AlCr (space group P4/nmm, No. 129) by r²SCAN → density of states within about 0.4 eV of the Fermi level 0.499 states/eV per atom
Ga3Al2BAs6 (space group C2), neutral Al vacancy (site 1 of 2), 72-atom cell by r2SCAN+D3(BJ)-ATM → calculated widest gap near the Fermi level 1.086 eV, calculated gap between filled and empty levels 0.000 eV
anti-CdI2-type Ta2C, substitutional cadmium on the tantalum site, on 1 of 18 sublattice sites by PBEsol → substitution energy 3.7 eV
AuNi8 (space group I4/mmm, No. 139), substitutional palladium on the nickel site (next to 2 Au and 10 Ni), 12.5% Pd doping by PBEsol → density of states within about 0.4 eV of the Fermi level 1.479 states/eV per atom, spin polarisation near the Fermi level -64.68 %, net spin moment of the cell 4.664 μB, largest spin moment on one atom 0.674 μB
Cu2Si (space group P-62m, No. 189), neutral copper vacancy (12-fold site), Si-rich case, periodic cell with 27 atoms by r2SCAN+D4 → formation energy 0.3 eV
Nb6VPd (space group I4/mmm), (100) surface, 11.4 Å film by r²SCAN → surface energy 2.3 J/m²
HfAg2RbCsSe4 (space group P2, No. 3), neutral rubidium vacancy, 36-site supercell, all Δμ = 0 relative to the elemental phases by r2SCAN+D3(BJ) → formation energy 3.5 eV
Ge4Si3C3 (space group Cm, No. 8), neutral germanium vacancy (next to 1 Ge and 3 Si), 30-site supercell, all Δμ = 0 relative to the elemental phases by r²SCAN (remark: doubtful: the cell's symmetry or starting geometry may have kept it from a lower structure) → formation energy -0.7 eV
(100)-oriented FeBaP surface (space group P4/nmm, No. 129), 17.1 Å thick by r²SCAN → surface energy 1.0 J/m²
(110)-oriented ZnRhSb surface (space group F-43m, No. 216), 12.8 Å thick by PBEsol → surface energy 1.1 J/m²
(10-11)-oriented Co6ScGe6 surface (space group P6/mmm, No. 191), 3.8 Å thick by PBEsol → density of states within about 0.2 eV of the Fermi level 0.811 states/eV per atom
Ca4Mg (space group P-421c), (110) surface, 5.0 Å film by vdW-DF2 (remark: doubtful: it includes the strain energy of another functional's geometry) → surface energy 0.4 J/m²
skutterudite Pt4BaGe12, substitutional aluminum on the platinum site, on 1 of 8 sublattice sites by r2SCAN+SOC → density of states within about 0.4 eV of the Fermi level 0.441 states/eV per atom
UAs2 (space group Pnma), (010) surface, 7.6 Å film by r²SCAN → work function 4.3 eV
Cs4OBr2 (space group I4/mmm, No. 139) by MACE-MPA-0 (machine-learned potential) → volume 44 Å³ per atom
FeLa (space group R-3m, No. 166), substitutional calcium on the lanthanum site, on 1 of 14 sublattice sites by HISS → density of states within about 0.4 eV of the Fermi level 0.630 states/eV per atom, spin polarisation near the Fermi level -6.37 %, net spin moment of the cell 29.54 μB, largest spin moment on one atom 2.870 μB